At the rVV10 level, a neutral Cu interstitial defect (Cu_i) in ordered PtS0.2Se0.8Te [P3m1] (45-atom cell, μi = μi(pure element)) shows a formation energy of 0.95 eV.
At the DFT (PBEsol) level, a neutral Ga-on-B antisite (GaB) (site 1 of 3) in GaBP2 [Pm] (24-atom cell, μi = μi(pure element)) shows a formation energy of -0.51 eV.
According to DFT (PBEsol), a neutral Nb-on-vanadium antisite (Nb_V) in Nb2VAu2 [I4/mmm] (25-atom cell, μi = μi(pure element)) has a formation energy of -0.16 eV.
At the BEEF-vdW level, a neutral missing S atom (VS) (site 7 of 7) in ordered HfSnS3.5Se0.5 [Pm] (24-atom cell, μi = μi(pure element)) (remark: doubtful: it includes the strain energy of another functional's geometry) shows a formation energy of 1.76 eV.
At the HSE06 hybrid DFT level, a neutral Ni interstitial in Ni2Cu4Al9 [P-3m1] (45-atom cell, from the pure elements) (remark: doubtful: it includes the strain energy of another functional's geometry) shows a formation energy of -1.16 eV.
At the HSE06 hybrid DFT level, a neutral Cl-on-N antisite in Ca2NCl [P63/mmc] (32-atom cell, from the pure elements) (remark: doubtful: it includes the strain energy of another functional's geometry) shows a formation energy of 2.02 eV.
According to DFT (PBEsol), a neutral missing In atom (VIn) in In2GaP2As [P-3m1] (24-atom cell, μi = μi(pure element)) has a formation energy of 1.69 eV.
According to r2SCAN+SOC, a neutral N interstitial in ZrBi [P213] (32-atom cell, Zr-rich) (remark: doubtful: it includes the strain energy of another functional's geometry) has a formation energy of -0.92 eV.